DFT results

According to PBEsol, Pd_4 cluster adsorbed on Rh(111) (most stable flat-lying geometry) has a r_min(Pd-Pd) within the cluster of 2.70 Å, a shortest adsorbate–Rh(surface) distance of 2.60 Å, a q_B(cluster) of -0.19 e, a Σm_Hirshfeld over the cluster atoms (spin only) of 0.0 μ_B and an adhesion energy from a single-point free-cluster reference at the supported geometry (positive if bound) of 10.00 eV.